With r²SCAN+rVV10, we obtain for rock-salt NbN (100) covered by BaF2 (111) (remark: this method missed its lab check) an ion-clamped dielectric constant of the film perpendicular to its plane of 2.30.

Calculations on Au (110) covered by cubic La2O3 (110) with r²SCAN+rVV10 (remark: this method missed its lab check) yield an ion-clamped dielectric constant of the film perpendicular to its plane of 4.03.

With r²SCAN+rVV10, we obtain for TaC (100) covered by rhombohedral Al2O3 (01-12) (remark: this method missed its lab check) an ion-clamped dielectric constant of the film perpendicular to its plane of 3.11.

Calculations on Cu (100) covered by rhombohedral LaAlO3 (01-12) with r²SCAN+rVV10 (remark: this method missed its lab check) yield an ion-clamped dielectric constant of the film perpendicular to its plane of 4.43.

Calculations on Pd (111) covered by trigonal GeO2 (10-10) with r²SCAN+rVV10 (remark: this method missed its lab check) yield an ion-clamped dielectric constant of the film perpendicular to its plane of 2.99.

Calculations on Al (100) covered by monoclinic Al2O3 (100) with r²SCAN+rVV10 (remark: this method missed its lab check) yield an ion-clamped dielectric constant of the film perpendicular to its plane of 3.02.

With r²SCAN+rVV10, we obtain for Pnma SrHfO3(010) on P-6m2 WC(10-10) (remark: this method missed its lab check) an ion-clamped dielectric constant of the film perpendicular to its plane of 4.09.

With r²SCAN+rVV10, we obtain for HfN (100) covered by MgO (100) (remark: this method missed its lab check) an ion-clamped dielectric constant of the film perpendicular to its plane of 3.02.

Calculations on rock-salt NbN (100) covered by YF3 (010) with r²SCAN+rVV10 (remark: this method missed its lab check) yield an ion-clamped dielectric constant of the film perpendicular to its plane of 2.59.

Calculations on Ir (100) covered by MgAl2O4 (100) with r²SCAN+rVV10 (remark: this method missed its lab check) yield an ion-clamped dielectric constant of the film perpendicular to its plane of 2.94.

With r²SCAN+rVV10, we obtain for Cu (100) covered by PbZrO3 (001) (distorted by relaxation) (remark: this method missed its lab check) an ion-clamped dielectric constant of the film perpendicular to its plane of 5.73.

With r²SCAN+rVV10, we obtain for SrRuO3 (010) covered by LaOF (001) (remark: this method missed its lab check) an ion-clamped dielectric constant of the film perpendicular to its plane of 3.15.

Calculations on Cu (100) covered by LaOF (001) with r²SCAN+rVV10 (remark: this method missed its lab check) yield an ion-clamped dielectric constant of the film perpendicular to its plane of 3.15.

With r²SCAN+rVV10, we obtain for Fe (110) covered by AlN (10-10) (remark: this method missed its lab check) an ion-clamped dielectric constant of the film perpendicular to its plane of 4.20.

With r²SCAN+rVV10, we obtain for Ir (111) covered by Ta2O5 (100) (remark: this method missed its lab check) an ion-clamped dielectric constant of the film perpendicular to its plane of 5.12.

With r²SCAN+rVV10, we obtain for Ni (110) covered by cubic ZrO2 (110) (remark: this method missed its lab check) an ion-clamped dielectric constant of the film perpendicular to its plane of 5.33.